Simulation summary

[r2SCAN] TiWC2 in No. 194, dilute Cu impurity: copper heat of solution = 4.00 eV, Cu dissolution enthalpy under solute-saturated conditions = 4.00 eV, change in crystal volume on incorporating a single copper impurity = -0.1 Å3, change in heat of solution ΔH_sol on going from the elemental reference to saturation = 0.00 eV
[r2SCAN] Ti8N7 in No. 225, dilute Cu impurity: copper heat of solution = 2.56 eV, Cu dissolution enthalpy under solute-saturated conditions = 2.56 eV, change in crystal volume on incorporating a single copper impurity = 0.2 Å3, change in heat of solution ΔH_sol on going from the elemental reference to saturation = 0.00 eV
[r2SCAN] Zr2WC3 in No. 12, dilute Cu impurity: copper heat of solution = 2.23 eV, Cu dissolution enthalpy under solute-saturated conditions = 2.23 eV, change in crystal volume on incorporating a single copper impurity = 9.2 Å3, change in heat of solution ΔH_sol on going from the elemental reference to saturation = 0.00 eV
[r2SCAN] MnFe3N4 in P-4m2, dilute Cu solute: copper heat of solution = 1.52 eV, Cu dissolution enthalpy under solute-saturated conditions = 1.52 eV, change in crystal volume on incorporating a single copper impurity = -2.6 Å3, change in heat of solution ΔH_sol on going from the elemental reference to saturation = 0.00 eV